Calculated properties

* Cs4BaF6 [R-3c]: r²SCAN mean atoms-in-molecules (AIM) basin volume for Cs 36.5 Å³, mean atoms-in-molecules (AIM) basin volume for Ba 22.9 Å³, mean atoms-in-molecules (AIM) basin volume for F 18.5 Å³
* rhombohedral RbIn2AcBr6 [R3, No. 146]: r2SCAN+rVV10 mean atoms-in-molecules (AIM) basin volume for Rb 29.3 Å³, mean atoms-in-molecules (AIM) basin volume for In 34.8 Å³, mean atoms-in-molecules (AIM) basin volume for Ac 26.6 Å³, mean atoms-in-molecules (AIM) basin volume for Br 42.4 Å³
* orthorhombic SrLaInO4 [Pca21, No. 29]: r²SCAN mean atoms-in-molecules (AIM) basin volume for Sr 17.2 Å³, mean atoms-in-molecules (AIM) basin volume for La 19.6 Å³, mean atoms-in-molecules (AIM) basin volume for In 11.4 Å³, mean atoms-in-molecules (AIM) basin volume for O 15.3 Å³
* tetragonal Ba5Sn2As [I4/mcm, No. 140]: r²SCAN mean atoms-in-molecules (AIM) basin volume for Ba 34.2 Å³, mean atoms-in-molecules (AIM) basin volume for Sn 49.6 Å³, mean atoms-in-molecules (AIM) basin volume for As 54.0 Å³
* LaPdP [P63/mmc]: r²SCAN mean atoms-in-molecules (AIM) basin volume for La 20.8 Å³, mean atoms-in-molecules (AIM) basin volume for Pd 20.6 Å³, mean atoms-in-molecules (AIM) basin volume for P 22.0 Å³
* tetragonal Rh2ZnAl [P4/mmm, No. 123]: r²SCAN mean atoms-in-molecules (AIM) basin volume for Rh 18.7 Å³, mean atoms-in-molecules (AIM) basin volume for Zn 10.5 Å³, mean atoms-in-molecules (AIM) basin volume for Al 4.9 Å³
* TlLa(CO3)2 [C2/c]: r²SCAN mean atoms-in-molecules (AIM) basin volume for Tl 29.3 Å³, mean atoms-in-molecules (AIM) basin volume for La 18.5 Å³, mean atoms-in-molecules (AIM) basin volume for C 3.2 Å³, mean atoms-in-molecules (AIM) basin volume for O 15.9 Å³
* NaSrPd4 [F-43m]: r²SCAN mean atoms-in-molecules (AIM) basin volume for Na 8.9 Å³, mean atoms-in-molecules (AIM) basin volume for Sr 17.8 Å³, mean atoms-in-molecules (AIM) basin volume for Pd 21.8 Å³
* BaTh(PO4)2 [C2/c]: r²SCAN mean atoms-in-molecules (AIM) basin volume for Ba 24.4 Å³, mean atoms-in-molecules (AIM) basin volume for Th 16.8 Å³, mean atoms-in-molecules (AIM) basin volume for P 2.7 Å³, mean atoms-in-molecules (AIM) basin volume for O 14.5 Å³
* monoclinic C3H9Br3P2 [P21/c, No. 14]: r2SCAN+rVV10 mean atoms-in-molecules (AIM) basin volume for C 12.6 Å³, mean atoms-in-molecules (AIM) basin volume for H 6.3 Å³, mean atoms-in-molecules (AIM) basin volume for P 13.5 Å³, mean atoms-in-molecules (AIM) basin volume for Br 36.3 Å³
* trigonal TlHgIrF6 [P-31c, No. 163]: r²SCAN mean atoms-in-molecules (AIM) basin volume for Tl 31.7 Å³, mean atoms-in-molecules (AIM) basin volume for Hg 21.6 Å³, mean atoms-in-molecules (AIM) basin volume for Ir 14.2 Å³, mean atoms-in-molecules (AIM) basin volume for F 15.6 Å³
* monoclinic K2Cr2TiS6 [C2/m, No. 12]: r²SCAN mean atoms-in-molecules (AIM) basin volume for K 21.0 Å³, mean atoms-in-molecules (AIM) basin volume for Cr 9.7 Å³, mean atoms-in-molecules (AIM) basin volume for Ti 8.8 Å³, mean atoms-in-molecules (AIM) basin volume for S 27.4 Å³
* hexagonal Ce2AuSi3 [P-6m2, No. 187]: r²SCAN mean atoms-in-molecules (AIM) basin volume for Ce 20.9 Å³, mean atoms-in-molecules (AIM) basin volume for Au 26.1 Å³, mean atoms-in-molecules (AIM) basin volume for Si 20.1 Å³
* tetragonal ScCuAg [P4/mmm, No. 123]: r²SCAN mean atoms-in-molecules (AIM) basin volume for Sc 11.0 Å³, mean atoms-in-molecules (AIM) basin volume for Cu 17.5 Å³, mean atoms-in-molecules (AIM) basin volume for Ag 21.7 Å³
* cubic TaAl7 [Fm-3m, No. 225]: r²SCAN mean atoms-in-molecules (AIM) basin volume for Ta 21.9 Å³, mean atoms-in-molecules (AIM) basin volume for Al 15.1 Å³
* monoclinic Hf3Au4Al2 [C2/m, No. 12]: r²SCAN mean atoms-in-molecules (AIM) basin volume for Hf 14.5 Å³, mean atoms-in-molecules (AIM) basin volume for Au 25.2 Å³, mean atoms-in-molecules (AIM) basin volume for Al 8.6 Å³
* Pd2OF2 [I41/amd]: r²SCAN mean atoms-in-molecules (AIM) basin volume for Pd 20.1 Å³, mean atoms-in-molecules (AIM) basin volume for O 9.8 Å³, mean atoms-in-molecules (AIM) basin volume for F 16.1 Å³
* Rb6ZnTe4 [P63mc]: r2SCAN+rVV10 mean atoms-in-molecules (AIM) basin volume for Rb 31.2 Å³, mean atoms-in-molecules (AIM) basin volume for Zn 17.3 Å³, mean atoms-in-molecules (AIM) basin volume for Te 59.3 Å³
* Y2Cu2Zn15 [R-3m]: r²SCAN mean atoms-in-molecules (AIM) basin volume for Y 16.3 Å³, mean atoms-in-molecules (AIM) basin volume for Cu 14.6 Å³, mean atoms-in-molecules (AIM) basin volume for Zn 15.1 Å³
* monoclinic TlAg2CrCl8 [P2/m, No. 10]: r2SCAN+U+rVV10 mean atoms-in-molecules (AIM) basin volume for Tl 18.8 Å³, mean atoms-in-molecules (AIM) basin volume for Ag 18.6 Å³, mean atoms-in-molecules (AIM) basin volume for Cr 9.3 Å³, mean atoms-in-molecules (AIM) basin volume for Cl 27.1 Å³
* MoAl3 [Immm]: r²SCAN mean atoms-in-molecules (AIM) basin volume for Mo 26.4 Å³, mean atoms-in-molecules (AIM) basin volume for Al 11.2 Å³
* monoclinic C7H7BN2O [P21/c, No. 14]: r2SCAN+rVV10 mean atoms-in-molecules (AIM) basin volume for C 10.8 Å³, mean atoms-in-molecules (AIM) basin volume for H 5.3 Å³, mean atoms-in-molecules (AIM) basin volume for B 2.3 Å³, mean atoms-in-molecules (AIM) basin volume for O 18.5 Å³, mean atoms-in-molecules (AIM) basin volume for N 14.3 Å³
* KNd(SO4)2·H2O [P21/c]: r²SCAN mean atoms-in-molecules (AIM) basin volume for K 20.2 Å³, mean atoms-in-molecules (AIM) basin volume for Nd 15.8 Å³, mean atoms-in-molecules (AIM) basin volume for H 2.1 Å³, mean atoms-in-molecules (AIM) basin volume for S 3.5 Å³, mean atoms-in-molecules (AIM) basin volume for O 15.8 Å³
* CuPdO2 [Pmmm]: r2SCAN+U mean atoms-in-molecules (AIM) basin volume for Cu 11.0 Å³, mean atoms-in-molecules (AIM) basin volume for Pd 14.9 Å³, mean atoms-in-molecules (AIM) basin volume for O 10.5 Å³
* rhombohedral Zr4C2Se [R-3m, No. 166]: r²SCAN mean atoms-in-molecules (AIM) basin volume for Zr 16.1 Å³, mean atoms-in-molecules (AIM) basin volume for C 15.3 Å³, mean atoms-in-molecules (AIM) basin volume for Se 23.8 Å³
* orthorhombic Ti2VGa3 [Immm, No. 71]: r²SCAN mean atoms-in-molecules (AIM) basin volume for Ti 11.7 Å³, mean atoms-in-molecules (AIM) basin volume for V 12.5 Å³, mean atoms-in-molecules (AIM) basin volume for Ga 19.4 Å³
* hexagonal CeIr3Si2 [P6/mmm, No. 191]: r²SCAN mean atoms-in-molecules (AIM) basin volume for Ce 18.9 Å³, mean atoms-in-molecules (AIM) basin volume for Ir 20.3 Å³, mean atoms-in-molecules (AIM) basin volume for Si 9.8 Å³
* Sc2ZrCo2 [C2/c]: r²SCAN mean atoms-in-molecules (AIM) basin volume for Sc 12.2 Å³, mean atoms-in-molecules (AIM) basin volume for Zr 19.0 Å³, mean atoms-in-molecules (AIM) basin volume for Co 22.7 Å³
* HoIr2Si2 [P4/nmm]: r²SCAN mean atoms-in-molecules (AIM) basin volume for Ho 15.0 Å³, mean atoms-in-molecules (AIM) basin volume for Ir 23.5 Å³, mean atoms-in-molecules (AIM) basin volume for Si 10.1 Å³
* CeMoO4Cl [Pc]: r2SCAN+U mean atoms-in-molecules (AIM) basin volume for Ce 17.7 Å³, mean atoms-in-molecules (AIM) basin volume for Mo 9.8 Å³, mean atoms-in-molecules (AIM) basin volume for O 14.0 Å³, mean atoms-in-molecules (AIM) basin volume for Cl 27.3 Å³
* D023 MgAg3 [I4/mmm, No. 139]: r²SCAN mean atoms-in-molecules (AIM) basin volume for Mg 6.2 Å³, mean atoms-in-molecules (AIM) basin volume for Ag 21.2 Å³
* monoclinic CsYCo2Br8 [C2/m, No. 12]: r2SCAN+U+rVV10 mean atoms-in-molecules (AIM) basin volume for Cs 40.4 Å³, mean atoms-in-molecules (AIM) basin volume for Y 14.8 Å³, mean atoms-in-molecules (AIM) basin volume for Co 14.1 Å³, mean atoms-in-molecules (AIM) basin volume for Br 38.9 Å³